Computed values

* elementary step H₂O* → OH* + H* on Mo(321) precovered with 2.4 cyclopentadienyl groups per nm², periodic surface cell of 1.67 square nanometres: harmonic transition-state theory on r2SCAN+rVV10//rev-vdW-DF2 (remark: the same calculation in rev-vdW-DF2 missed its lab check on clean surfaces' barriers; the layer has a lower arrangement that the search missed; any barrier to entering the layer is left out) log10 of the reaction probability per collision from the gas (300 °C, if the layer doesn't block it) 0.0
* SiF₃N(CH₃)₂* → N(CH₃)₂* + SiF₃* on Si-terminated Mo₅Si₃(110): rev-vdW-DF2 (remark: this method missed its lab check; DFT didn't follow the whole path) activation barrier from the adsorbed reactant 0.32 eV, energy of the transition state relative to the gas-phase reactant -0.14 eV
* the product complex of the gas-phase ligand exchange Zr(N(CH3)2)4 + Si2H6 → ZrH(N(CH3)2)3 + CH3N(CH3)SiH2SiH3, singlet: PW6B95-D3(BJ)//ωB97X-D3(BJ) (remark: not checked against measurements) enthalpy at 298 K relative to the separated reactants -11.6 kJ/mol
* amorphous ternary oxide containing indium and gallium in a mole ratio of 1 to 2, O atom (bonded to 2 In and 1 Ga; 2.90 Å from the defect) at an O vacancy (charge 0; the missing O was bonded to 2 In and 1 Ga; nearest metals Ga at 1.5 Å, In at 1.8 Å, In at 2.3 Å, Ga at 3.4 Å and Ga at 3.4 Å): LAK on r2SCAN geometries (remark: such values missed their lab check; a learned potential made the glass) quadrupole coupling C_Q of ¹⁷O 4.53 MHz
* thermal ALD of CuAl on Al/Cu-terminated η2-CuAl(001) (axes b < c < a) from Cu(dmap)2, then AlH3(N(CH3)3), doses: 10 Pa for 2 s then 100 Pa for 10 s, with 5 s purges, dmap: 1-dimethylamino-2-propoxide: a mean-field microkinetic model on RPBE//rev-vdW-DF2 (worse than guessing on published processes) (remark: this model missed its lab check; growth from the precursor alone may be false; the precursor already loosens a ligand as it lands; the model has no sink for the precursor's carbon, so any that stays limits growth; saturation is unsure, as dense layers rebuild the surface; unlimited, CVD-like growth from an endless supply of gas, off the film's composition, with solid C favoured; the co-reactant alone keeps depositing its own metal) net Al growth per cycle (300 °C) 1.7e+06 atoms/nm², net Cu growth per cycle (300 °C) 82 atoms/nm²
* InN (space group P6_3mc) doped with 4.5×10²⁰ cm⁻³ of Sn replacing 1.39% of the In atoms, neutral dopants in a periodic supercell, undoped r2SCAN lattice parameters, without SOC: TASK on r2SCAN geometries (remark: not checked against measurements) number of free electrons per dopant 1
* (0001)-oriented wurtzite-phase ZnO, surface-hydroxylated to 5.6 bridging OH groups/nm², surface O atom (bonded to Zn, and to Sn of the adsorbate; 0.7 Å above the adsorbate-free surface's top heavy atom) beside the adsorbed product of the step O-SnMe(NMe2)2* + H2O → O-SnMe(NMe2)(OH)* + HNMe2 (earlier: SnMe(NMe2)3 binds at O-H and loses NMe2 as HNMe2), surface coverage 0.92 nm⁻²: r2SCAN ΔSCF on r2SCAN+rVV10 geometries (remark: its lab check passed, but had no case like this; the slab has an unscreened polarization field; the product may have lower forms) final-state (screening) part of the O 1s shift (relative to the substrate's own line) 0.05 eV
* α-quartz SiO₂(0001) with a geminal silanol density of 9.7 nm⁻², etch step (*O)SiF3 + ClF3(g) → *OClF2 + SiF4(g) (ClF3 breaking the last Si-O back bond; once the site has reacted with 1 HF), lateral cell size: 1.44 nm²: RPBE//r2SCAN+rVV10 (remark: not checked against measurements; a better way to the gas may need less) desorption energy of the gaseous product -0.07 eV
* amorphous In-Ga-Zn oxide (In:Ga:Zn = 3:1:2), O atom (neighbours Ga at 1.84 Å (which has 4 O), Zn at 1.95 Å (4 O), Ga at 1.96 Å (5 O); 2.96 Å from the defect) at an O vacancy (charge 0; the missing O was bonded to 1 In, 1 Ga and 2 Zn; nearest metals In at 1.4 Å, Zn at 1.8 Å, Zn at 2.6 Å, Ga at 3.0 Å and Ga at 3.6 Å), 1 eV broadening, energy scale calibrated to ZnO's measured peak: LAK with a full core hole on r2SCAN geometries (remark: not checked against measurements; a learned potential made the glass) peak cross-section of the O K-edge absorption (1st of 2 peaks) 1.41 Mb, peak cross-section of the O K-edge absorption (2nd of 2 peaks) 0.81 Mb
* zinc-blende GaP [F-43m], I on P's site: HSE06 hybrid DFT (remark: a charge may not be stable) transition level above valence band (+2/+1) 1.75 eV, transition level below conduction band (+2/+1) 0.51 eV, transition level above valence band (+1/0) 1.80 eV, transition level below conduction band (+1/0) 0.46 eV
* clean (1̄11) surface of HfO₂ in the monoclinic phase, band of the torsion of CH3 bonded to N (the 3rd highest in wavenumber of 3 such; one mode per cell) at the reacting site after the step SiMe2(NMe2)2 → SiMe2(NMe2)* + NMe2*, slab model with a cell area of 1.3 nm²: rev-vdW-DF2 (remark: not checked against measurements; the product may have lower forms; less sure, as it couples to atoms that were held) infrared intensity (per cell, field normal to the surface) 1.1 km/mol
* gas-phase dissociation YEt2(OH)⁺ (rearranged) → YEt2 + OH⁺: ωB97M-V//ωB97X-D3(BJ) (remark: not checked against measurements) dissociation energy at 0 K 11.54 eV
* θ-TaN(0001), with a full layer of NH in the places of the next N, reaction N-TaCl4* + H → N-TaCl3* + HCl (ligand's removal by a hydrogen atom; following N-H* + TaCl5 → N-TaCl4* + HCl; the grafted Ta is bonded to one N of the surface), 0.89 nm² cell: r2SCAN+rVV10 (remark: not checked against measurements) activation barrier (from the adsorbed state) 0.15 eV
* H₃PO₄ attack on the Si–N bond of Si(SiH₃)₂(NH₂)–NHSiH₃ (SiRN cluster model) in water, 1 M etchant, 3 more waters treated explicitly, associative channel: LC-ωPBE-D3(BJ)/SMD//B3LYP-D4 (remark: this method missed its lab check) Gibbs energy of the reactant complex relative to the separated reactants (25 °C) -4.4 kJ/mol, Gibbs energy of the first intermediate relative to the separated reactants (adduct, 25 °C) -22.5 kJ/mol, Gibbs energy of the second transition state relative to the separated reactants (H transfer, 25 °C) -12.3 kJ/mol, Gibbs energy of the second intermediate relative to the separated reactants (adduct, 25 °C) -33.6 kJ/mol, Gibbs energy of the product complex relative to the separated reactants (25 °C) -19.7 kJ/mol
* bare Ir(111) surface, band of the skeletal bend at N bonded to two C and two Ir (mixed with the skeletal bend at Ir bonded to 9 Ir and N; antisymmetric Ir-N stretch of N bonded to two C and two Ir; the 2nd highest in wavenumber of 3 such; one mode per cell) at the reacting site after the step Ti(NMe2)4 → Ti(NMe2)3* + NMe2*, slab model with a cell area of 1.0 nm²: DFT (PBEsol) (remark: not checked against measurements; the product may have lower forms) infrared intensity (per cell, field normal to the surface) 0.1 km/mol
* MgSe₈Zn₇ [F4̄3m, cubic], interstitial Si, ordered alloy, under the most favorable growth conditions for the defect, Δμ_Si = 0 eV relative to the elemental phase: r2SCAN with HSE06 band edges (remark: a lower state may be missing; an unsure finite-size correction; not checked against measurements) formation energy with Fermi level at valence band top (charge +3) 0.84 eV